Formula & Symmetry & Case & Method & Remark & Result \\
\hline
Zn$_4$SeTe$_3$ & P4/mmm & - & MS2 & - & theoretical E$_g$ 0.0 eV \\
Fe$_6$Co$_4$NiPd & C2/m & - & hybrid DFT (HSE06) & doubtful: it relaxed to a cell whose proportions differ from the given one's by over 8% & net magnetization 2.4 μ_B/atom \\
TaNbC & Fmmm & - & WC & - & N(E) within ~0.2 eV of E$_F$ 0.463 states/eV per atom \\
ZnMoN2 & P63/mmc & +0.5% biaxial strain in the (0001) plane & HSE12 & - & theoretical smallest valence-to-conduction band gap at the same k-point 2.643 eV \\
Hf$_2$GaZn$_3$ & R-3m & - & DFT (r2SCAN) & - & c-axis resistivity–mean free path product 12.08 10⁻¹⁶ Ω m² \\
HfWMo2Te8 & C2, #5 & - & rVV10 & - & N(E) within ~0.4 eV of E$_F$ 0.572 states/eV per atom \\
Na$_2$MgH$_4$ & I4/mmm & - & DFT (PBEsol) & - & V/N 12 Å³/atom \\
Sc$_6$P$_3$TeSe$_2$ & C2/m & - & DFT (PBEsol) & - & N(E) within ~0.4 eV of E$_F$ 0.395 states/eV per atom; Hill shear modulus 59.91 GPa; E$_{VRH}$ 147.6 GPa; isotropic Poisson ratio (VRH) 0.232; longitudinal wave velocity of the polycrystalline aggregate 6.132 km s⁻¹; shear sound speed (polycrystalline) 3.623 km s⁻¹ \\